Simulation summary

Task: estimate the harmonic transition-state theory on optB88-vdW//rev-vdW-DF2 result for CH3CH2I(ads) → CH2CH2I(ads) + H(ads) on Ru(0001) at a PF3 precoverage of 2.9 nm⁻² (1.02 nm² cell) (remark: the same calculation in rev-vdW-DF2 missed its lab check on clean surfaces' barriers; any barrier to entering the layer is left out).
Answer: log10 of the reactive sticking probability at 300 °C, assuming no blocking by the layer 0.0

Q: What does harmonic transition-state theory on RPBE//rev-vdW-DF2 give for the dissociation of adsorbed H2O into adsorbed OH and H on Br-precovered Mo(321) (7.2 Br atoms per nm²) (1.11 nm² cell) (remark: any barrier to entering the layer is left out)?
A: The log10 of the reactive sticking probability at 300 °C, assuming no blocking by the layer is -6.8.